Simulation summary

crystal; symmetry; system; theory; result
Mg3Cd3S4Se2; P3m1; -; PBEsol; "lowest optical phonon frequency at Γ (imaginary shown as negative) 27.96 1/cm; ε∞ (isotropic average) 5.340; n∞ (orientational average) 2.311"
Mo2S2SeTe; P3m1; -2% biaxial strain in the (0001) plane; rev-vdW-DF2; lowest optical phonon frequency at Γ (imaginary shown as negative) 29.74 1/cm
CaCoPdGe2; I-4m2; -; HSE06; lowest optical phonon frequency at Γ (imaginary shown as negative) 97.09 1/cm
Zr2CrMnFe2; Cmcm; -; PBEsol; lowest optical phonon frequency at Γ (imaginary shown as negative) 88.98 1/cm